{"formula": "BiO₅Ta", "sg": "No. 9", "xc": "r2SCAN", "formation energy per atom [eV atom⁻¹]": -1.9}